H/Ru(0001) (1 ML, fcc hollow), O atom (bonded to C and Si; one of 3 alike) of intact adsorbed (3-aminopropyl)triethoxysilane, adsorption density 0.63 nm⁻²; r2SCAN on r2SCAN+rVV10 geometries (remark: at best metastable, as a reacted form is lower); Bader charge of O (ground state) -1.40 e; range of the initial-state O 1s shifts over the like atoms (highest less lowest) 0.19 eV
an intermediate of the gas-phase reaction Hf(CH3)2Cp2 + SiCl(OSiH3)3 → Hf(CH3)2CpCl + Si(OSiH3)3(cyclo[CHCHCHCHCH]), singlet, whose only reacting bonds are the old Hf-C and the new Si-C; second reactant: a molecular model of a chloride; surface modeled: silica; r2SCAN-D4//ωB97X-D3(BJ) (remark: not checked against measurements); enthalpy at 298 K relative to the separated reactants 121.0 kJ/mol
amorphous In-Ga oxide (In:Ga = 1:2), Ga atom (neighbours O at 1.79, 1.85, 1.86 and 1.99 Å; nearest metal Ga at 2.84 Å; 2.8 Å from the defect) at an O vacancy (charge +2; the missing O was bonded to 3 Ga; nearest metals Ga at 1.8 Å, Ga at 2.1 Å, Ga at 2.8 Å, In at 3.1 Å and Ga at 3.5 Å); r2SCAN ΔSCF (remark: not checked against measurements; a learned potential made the glass; without the cell's charged background, about 0.2 eV higher per unit of positive charge); core-level Ga 2p binding-energy shift (relative to its element's mean in the defect-free film) 0.01 eV
bare Ge(100), with buckled dimers (p(2×2)), Si atom (bonded to 3 Cl and Si, and to Ge of the surface) of intact adsorbed Si2Cl6, coverage 0.78 per nm²; r2SCAN ΔSCF on r2SCAN+rVV10 geometries (remark: its lab check passed, but had no case like this; at best metastable, as a reacted form is lower); core-level Si 2p3/2 binding energy (from the vacuum level of the adsorbate-free surface, calibrated to one measured line) 106.45 eV
bare m-HfO2(001) surface, N atom (bonded to N, and to O and Hf of the surface) of intact adsorbed N2O, adsorption density 0.95 nm⁻²; r2SCAN ΔSCF on r2SCAN+rVV10 geometries (remark: its lab check passed, but had no case like this; the surface is metastable, as it has a lower form; less sure, as electrons probably drifted into a level that the hole pulls down); core-level N 1s binding energy (from the vacuum level of the adsorbate-free surface, calibrated to one measured line) 407.01 eV
alpha-quartz silicon(IV) oxide (space group #154), S-vacancy pair (SO–VO), charge -1, spin 1/2, about C1 symmetry, nucleus: Si with 4 O at 1.58 to 1.62 Å, 5.18 Å from the atom with the most spin; PBEsol on HSE06 geometries (remark: a lower, rearranged state exists); net spin on the atom (in its Voronoi cell) 0.008 electrons
lanthanum and vanadium co-doped ZrO2, monoclinic P21/c polymorph, 3.12% and 3.12% of cation sites respectively, zero stress, one Zr30LaVO64 special quasirandom structure (SQS); hybrid DFT (HSE06) (remark: not checked against measurements); mean optical permittivity 4.56
ZB gallium monoarsenide, Ga-vacancy pair (GaAs–VAs), net magnetization 0 μB (q = +1), 1 μB (q = 0), metastable geometry for q = 0; HISS (remark: such values missed their lab check); relaxation energy (charge +1, from the geometry of charge 0) 0.49 eV; Huang Rhys factor (charge +1, from the geometry of charge 0) 43; effective phonon energy (charge +1, along the +1/0 configuration coordinate) 11 meV; relaxation energy (charge 0, from the geometry of charge +1) 0.75 eV; Huang Rhys factor (charge 0, from the geometry of charge +1) 49; effective phonon energy (charge 0, along the +1/0 configuration coordinate) 15 meV